Calculated properties

| compound | symmetry | system | theory | remark | result |
|---|---|---|---|---|---|
| B3N2As | I-4m2 | +2.25% uniaxial strain along [110] | DFT (PBEsol) | - | energy relative to the unstrained structure 5.463 meV/atom; axial stress under uniaxial loading (tensile positive) 9.856 GPa |
| ordered Ba0.8Sr0.2Te | R-3m, rhombohedral | ε_[0001] = +3.6%, uniaxial | hybrid DFT (HSE06) | - | theoretical band gap 2.29 eV |
| CuC2N3 (copper(I) dicyanamide) | Cmcm, orthorhombic | biaxially strained by -1% in the (010) plane | r²SCAN+D3(BJ) | doubtful: it relaxed to a cell whose proportions differ from the given one's by over 8% | lowest Γ-point phonon frequency excluding acoustic modes (imaginary reported as negative) 11.57 cm-1 |
| AgPdZn2 | P4/mmm | - | rSCAN | doubtful | Fermi-surface average of vF 10.15 10⁵ m/s |